First-principles data

Formula & Case & Theory & Remark & Result \\
\hline
amorphous multicomponent oxide with In, Ga and Zn cations in a mole ratio of 10:1:1 & In atom (bonded to 6 O at 2.05 to 2.32 Å), defect-free, quenched sample 1 & r2SCAN with semicore states & such values missed their lab check, which had only other elements; a learned potential made the glass & ¹¹⁵In C_Q -188 MHz \\
gaseous GaH2(NHtBu) & name: (tert-butylamido)dihydridogallium & r2SCAN-D4//ωB97X-D3(BJ) & not checked against measurements; the ion is at best metastable & EA_adiab 0.08 eV; vertical electron detachment energy of the anion 0.81 eV \\
the aqueous cleavage of the Al-O bond of Al(OH)2(H2O)-OSi(OH)3 (a cluster model of a silicate of Al) by two HF & 3 further explicit waters, etchant at 1 mol/L, its parts already together, a path on which the metal first binds the new group & ωB97M-V/SMD//B3LYP-D4 & this method missed its lab check; includes the metal's uptake of water; the metal may hold too few waters; forms with a further bridge, which can be much lower, were left out & ΔG$_{RC}$ relative to isolated reactants (T = 25 °C) -23.6 kJ mol⁻¹; Gibbs free energy of the first transition state (Al-F bond formation and H transfer) relative to the separated reactants at 25 °C 0.7 kJ mol⁻¹; Gibbs energy change at 25 °C from the separated reactants to the first intermediate (bond uncleaved, metal bearing a new group other than water) -63.8 kJ mol⁻¹; ΔG of TS2 vs. separated reactants (Al–F formation, 25 °C) -34.7 kJ mol⁻¹; Gibbs free energy change at 25 °C from the separated reactants to the second intermediate, with the bond intact and a new non-water ligand on the metal center -98.2 kJ mol⁻¹; ΔG(separated reactants → TS3) at 25 °C with 2 H transfers in TS3 -54.0 kJ mol⁻¹ \\
bare AlN(10-10) & F atom (in F4W; bonded to W; F-W 1.87 Å) of reacted WF6 (split into F4W (on Al and N) and 2 × F (on Al)), coverage 1.08 per nm² & HSE06 ΔSCF on r2SCAN+rVV10 geometries & its lab check passed, but had no case like this; other products may be lower & BE(F 1s) relative to E$_{vac}$ of the surface prior to adsorption (single-line experimental calibration) 688.88 eV \\